Q: What does AK13 give for Zn4S2SeTe (space group No. 39)?
A: The CBM effective mass is 0.24 m₀.